DFT results

Crystal; Space group; Theory; Phonon-limited TCR at 300 K [% per K]
δ-AuSn; P63/mmc; DFT-PBEsol; 0.34
Al2 Li3; R-3m; DFT-PBEsol; 0.41
ZrRh; Cmcm; DFT-PBEsol; 0.35
θ-CuGa2; P4/mmm; DFT-PBEsol; 0.35
Au1 Zn5; P-62m; DFT-PBEsol; 0.35
Ag2 Sr1; Imma; DFT-PBEsol; 0.34